Simulation summary

When MgCdZnTe3 (P63mc) is calculated with PBEsol, the computed band gap Eg is 1.0 eV. When the (11-20) trigonal ordered ZnS0.5Se0.5 surface (P3m1) (3.9 Å thick layer) is calculated with HSE06@PBE, the ionisation energy is 6.9 eV.